Computed values

Ir_2 on the α-cristobalite SiO$_2$(101) surface, surface F concentration 4.9 nm⁻², lowest form found, unreacted with the surface by DFT (PBEsol) (remark: the same calculation in r2SCAN+rVV10 missed its lab check; an atom lies within the surface; rests on an intact structure that is metastable against reacting with the surface) → binding energy per atom against isolated adatoms (positive if bound) 1.54 eV, energy to detach one atom as an isolated adatom 3.07 eV
Sn_5 on clean Si(100)-p(2×2) with buckled dimers, lowest form found, unreacted with the surface by rev-vdW-DF2 (remark: the same calculation in r2SCAN+rVV10 missed its lab check; may include a change of the surface itself; the flat form isn't level) → binding energy per atom against isolated adatoms (positive if bound) 0.53 eV, energy to detach one atom as an isolated adatom 1.05 eV
a 6-atom Pd cluster on monolayer MoS2, lowest form found, unreacted with the surface by HSE06+D3(BJ)//r2SCAN+rVV10 (remark: the same calculation in r2SCAN+rVV10 missed its lab check) → binding energy per atom against isolated adatoms (positive if bound) 0.23 eV, binding energy per atom against free atoms (positive if bound) 2.50 eV, energy to split into adsorbed clusters of 4 and 2 atoms 0.53 eV
α-Al$_2$O$_3$(0001)-supported Ag_4 cluster (bare support), lowest form found, unreacted with the surface by DFT (PBEsol) (remark: the same calculation in r2SCAN+rVV10 missed its lab check; the flat form isn't level) → binding energy per atom against isolated adatoms (positive if bound) 1.31 eV, energy to detach one atom as an isolated adatom 2.14 eV, energy per atom relative to the bulk metal 1.10 eV, binding energy per atom against free atoms (positive if bound) 1.99 eV, energy to split into adsorbed clusters of 2 and 2 atoms 0.91 eV
a 3-atom W cluster on TiN(111), with a full layer of F in the places of the next N, lowest form found, unreacted with the surface by DFT (PBEsol) (remark: the same calculation in r2SCAN+rVV10 missed its lab check; rests on an intact structure that is metastable against reacting with the surface; an idealized termination) → binding energy per atom against isolated adatoms (positive if bound) 3.85 eV, energy to detach one atom as an isolated adatom 6.08 eV, energy per atom relative to the bulk metal 5.22 eV, binding energy per atom against free atoms (positive if bound) 3.93 eV
2-atom Ir cluster on chlorinated monoclinic HfO2(-111), with 2.3 terminal Cl and 6.9 bridging Cl per nm², lowest form found, including any reaction with the surface by r2SCAN+rVV10 (remark: this method missed its lab check; may include a change of the surface itself; it reacts with the surface, and a lower structure may well be missing) → binding energy per atom against isolated adatoms (positive if bound) 0.56 eV, energy per atom relative to the bulk metal 2.94 eV, binding energy per atom against free atoms (positive if bound) 4.64 eV
Cu_3 cluster on monolayer WS$_2$, lowest form found, unreacted with the surface by r2SCAN+rVV10 (remark: this method missed its lab check; the program warned about an electronic state) → binding energy per atom against isolated adatoms (positive if bound) 0.66 eV, energy to detach one atom as an isolated adatom 1.08 eV, energy per atom relative to the bulk metal 2.03 eV, binding energy per atom against free atoms (positive if bound) 2.10 eV
clean MgO(100) surface with an adsorbed Co_6 cluster, lowest form found, unreacted with the surface by HSE06+D3(BJ)//r2SCAN+rVV10 (remark: the same calculation in r2SCAN+rVV10 missed its lab check) → binding energy per atom against isolated adatoms (positive if bound) 0.90 eV, binding energy per atom against free atoms (positive if bound) 2.15 eV, energy to split into adsorbed clusters of 4 and 2 atoms 2.32 eV
a 6-atom Ni cluster on bare cubic TaN(100), distorted, lowest form found, unreacted with the surface by RPBE (remark: the same calculation in r2SCAN+rVV10 missed its lab check; rests on an intact structure that is metastable against reacting with the surface; a soft, vacancy-free slab, unlike the real crystal; the flat form isn't level) → binding energy per atom against isolated adatoms (positive if bound) 0.68 eV, energy to detach one atom as an isolated adatom 1.10 eV, energy per atom relative to the bulk metal 0.72 eV, binding energy per atom against free atoms (positive if bound) 3.41 eV, energy to split into adsorbed clusters of 4 and 2 atoms 1.36 eV, energy to split into adsorbed clusters of 3 and 3 atoms 1.47 eV
Al_4 cluster adsorbed on bare tetragonal W$_2$N(001) adopting the β-Mo$_2$N structure, lowest form found, unreacted with the surface by r2SCAN+rVV10 (remark: this method missed its lab check; the program warned about an electronic state; the slab's magnetism may be an artefact; the surface is metastable, as it has a lower form) → binding energy per atom against isolated adatoms (positive if bound) 0.08 eV, energy to detach one atom as an isolated adatom 0.08 eV, energy per atom relative to the bulk metal -0.84 eV, binding energy per atom against free atoms (positive if bound) 4.58 eV, energy to split into adsorbed clusters of 2 and 2 atoms 0.57 eV
Co_6 cluster on monolayer WSe$_2$, lowest form found, unreacted with the surface by r2SCAN+rVV10 (remark: this method missed its lab check; rests on an intact structure that is metastable against reacting with the surface) → binding energy per atom against isolated adatoms (positive if bound) 1.05 eV, energy to detach one atom as an isolated adatom 1.82 eV, binding energy per atom against free atoms (positive if bound) 2.75 eV, energy to split into adsorbed clusters of 4 and 2 atoms 2.26 eV, energy to split into adsorbed clusters of 3 and 3 atoms 2.67 eV
a 6-atom Ru cluster on bare AlN(10-10), lowest form found, unreacted with the surface by rev-vdW-DF2 (remark: the same calculation in r2SCAN+rVV10 missed its lab check; a larger cell may hold a lower, longer shape; the flat form isn't level) → binding energy per atom against isolated adatoms (positive if bound) 1.71 eV, energy to detach one atom as an isolated adatom 2.65 eV, energy per atom relative to the bulk metal 1.88 eV, binding energy per atom against free atoms (positive if bound) 5.28 eV, energy to split into adsorbed clusters of 4 and 2 atoms 3.14 eV, energy to split into adsorbed clusters of 3 and 3 atoms 4.83 eV
Ru_6 on clean monoclinic ZrO$_2$($\bar{1}$11), lowest form found, unreacted with the surface by HSE06+D3(BJ)//r2SCAN+rVV10 (remark: the same calculation in r2SCAN+rVV10 missed its lab check; rests on an intact structure that is metastable against reacting with the surface; the program warned about an electronic state) → binding energy per atom against isolated adatoms (positive if bound) 1.40 eV
Cu(111)-supported Ag3 cluster, lowest form found, unreacted with the surface by RPBE (remark: the same calculation in r2SCAN+rVV10 missed its lab check) → binding energy per atom against isolated adatoms (positive if bound) 0.00 eV, energy to detach one atom as an isolated adatom 0.00 eV, energy per atom relative to the bulk metal 0.17 eV, binding energy per atom against free atoms (positive if bound) 1.85 eV
Ru(0001)-supported Ti6 cluster, lowest form found, unreacted with the surface by RPBE (remark: the same calculation in r2SCAN+rVV10 missed its lab check; a larger cell may hold a lower, longer shape) → binding energy per atom against isolated adatoms (positive if bound) -0.17 eV, energy to detach one atom as an isolated adatom -0.38 eV, energy per atom relative to the bulk metal -0.63 eV, binding energy per atom against free atoms (positive if bound) 5.44 eV, energy to split into adsorbed clusters of 4 and 2 atoms -0.56 eV, energy to split into adsorbed clusters of 3 and 3 atoms -0.84 eV
a 2-atom Ni cluster on bare NiAl(110), lowest form found, unreacted with the surface by RPBE (remark: the same calculation in r2SCAN+rVV10 missed its lab check) → binding energy per atom against isolated adatoms (positive if bound) 0.07 eV, energy to detach one atom as an isolated adatom 0.15 eV, energy per atom relative to the bulk metal 0.82 eV, binding energy per atom against free atoms (positive if bound) 3.31 eV
a 6-atom Ta cluster on bare TiC(100), lowest form found, unreacted with the surface by r2SCAN+rVV10 (remark: this method missed its lab check; a larger cell may hold a lower, longer shape; the program warned about an electronic state) → binding energy per atom against isolated adatoms (positive if bound) 1.13 eV, energy per atom relative to the bulk metal 1.48 eV, binding energy per atom against free atoms (positive if bound) 6.83 eV, energy to split into adsorbed clusters of 4 and 2 atoms 2.19 eV
clean InP(110) surface with an adsorbed Cu_6 cluster, lowest form found, unreacted with the surface by HSE06+D3(BJ)//r2SCAN+rVV10 (remark: the same calculation in r2SCAN+rVV10 missed its lab check; an atom lies within the surface; may include a change of the surface itself; includes the cost of raising sunken adatoms to the surface; rests on an intact structure that is metastable against reacting with the surface; the program warned about an electronic state) → binding energy per atom against isolated adatoms (positive if bound) 0.51 eV
Ti(0001)-supported Ta6 cluster, lowest form found, unreacted with the surface by r2SCAN+rVV10 (remark: this method missed its lab check; the slab's magnetism may be an artefact) → binding energy per atom against isolated adatoms (positive if bound) 1.24 eV, energy to detach one atom as an isolated adatom 1.61 eV, energy per atom relative to the bulk metal 1.12 eV, binding energy per atom against free atoms (positive if bound) 7.19 eV, energy to split into adsorbed clusters of 4 and 2 atoms 2.04 eV, energy to split into adsorbed clusters of 3 and 3 atoms 1.14 eV
Mo(110)-supported Cu5 cluster, lowest form found, unreacted with the surface by r2SCAN+rVV10 (remark: this method missed its lab check) → binding energy per atom against isolated adatoms (positive if bound) 0.30 eV, energy to detach one atom as an isolated adatom 0.41 eV, energy per atom relative to the bulk metal 0.08 eV, binding energy per atom against free atoms (positive if bound) 4.05 eV, energy to split into adsorbed clusters of 3 and 2 atoms 0.61 eV
clean GaN(10$\bar{1}$0) surface with an adsorbed Ta_2 cluster, lowest form found, unreacted with the surface by rev-vdW-DF2 (remark: the same calculation in r2SCAN+rVV10 missed its lab check; rests on an intact structure that is metastable against reacting with the surface; a cluster reacted with the surface in this method) → binding energy per atom against isolated adatoms (positive if bound) -0.38 eV, energy to detach one atom as an isolated adatom -0.75 eV, energy per atom relative to the bulk metal 2.35 eV, binding energy per atom against free atoms (positive if bound) 5.90 eV
adsorbed W cluster of size n = 6 on W(110), lowest form found, unreacted with the surface by DFT (PBEsol) (remark: the same calculation in r2SCAN+rVV10 missed its lab check) → binding energy per atom against isolated adatoms (positive if bound) 0.62 eV, energy to detach one atom as an isolated adatom 1.19 eV, energy per atom relative to the bulk metal 0.90 eV, binding energy per atom against free atoms (positive if bound) 8.25 eV, energy to split into adsorbed clusters of 4 and 2 atoms 1.36 eV, energy to split into adsorbed clusters of 3 and 3 atoms 1.94 eV
cluster of 2 Co atoms on a single layer of 1T-PtSe$_2$, lowest form found, unreacted with the surface by HSE06+D3(BJ)//r2SCAN+rVV10 (remark: the same calculation in r2SCAN+rVV10 missed its lab check; rests on an intact structure that is metastable against reacting with the surface; the program warned about an electronic state) → binding energy per atom against isolated adatoms (positive if bound) 0.12 eV, energy to detach one atom as an isolated adatom 0.24 eV
Ag(111)-supported Cu2 cluster, lowest form found, unreacted with the surface by DFT (PBEsol) (remark: the same calculation in r2SCAN+rVV10 missed its lab check) → binding energy per atom against isolated adatoms (positive if bound) 0.14 eV, energy to detach one atom as an isolated adatom 0.27 eV, energy per atom relative to the bulk metal 1.18 eV, binding energy per atom against free atoms (positive if bound) 2.89 eV